r2SCAN meta-GGA run on Al3PAs2 (I-4m2), (100) surface, 5.9 Å film finished: computed energy band gap = 0.57 eV
r2SCAN meta-GGA run on Ba2LaAg3O7 (Pmmm), N substituting for O (site 1 of 4), 14.3% N finished: DOS within ~0.4 eV of EF = 0.416 states/eV per atom
HSE06@PBE run on BiSb3Te4Se2, 2D sheet (remark: doubtful) finished: VBM depth below vacuum = 5.38 eV
SCAN run on HfTi3Si8 (#38), In dopant on a Si site (next to 2 Hf, 6 Si and 4 Ti), doped with 12.5% indium finished: DOS within ~0.4 eV of EF = 0.272 states/eV per atom